DFT results

Crystal  Symmetry  Case  Theory  Mean nearest neighbour distances (Zr–Si) [Å]  Mean nearest neighbour distances (Zr–Ir) [Å]  Mean nearest neighbour distances (Si–Si) [Å]  Mean nearest neighbour distances (Si–Ir) [Å]  Mean nearest neighbour distances (Ir–Ir) [Å]
Zr₂Si₀.₇₅Ir₀.₂₅  I4/mcm, No. 140  random-alloy phase  DFT (r2SCAN)  2.82  2.83  2.69  2.68  2.68